Calculated properties

crystal; symmetry; functional; remark; E_f [eV atom⁻¹]
AlGaInP₃; P3m1; PBEsol; -; -0.36
Fe₂LaP₂; I4/mmm; PBE; doubtful: it includes the strain energy of another functional's geometry; -0.97
CaSr; P4/mmm; PBE; -; 0.01
Nb₂S₃Se₄TeW₂; Cm; rev-vdW-DF2; -; -0.78
InGa3AsPSb2; Cm; SCAN; doubtful: it includes the strain energy of another functional's geometry; -0.23
TiTa2MoSi8; Pmm2; PBE; -; -0.30
Co₂FeGaTi₂; Cmcm; PBE; -; -0.37
WMoSi4; C2/m; PBE; -; -0.42